{"formula": "NiPd2Rh7", "sg": "C2, no. 5", "xc": "r2SCAN+rVV10", "remark": "doubtful: it includes the strain energy of another functional's geometry", "energy of mixing from Rh4Pd and Ni4Pd in the Immm structure [meV/atom]": 17.23}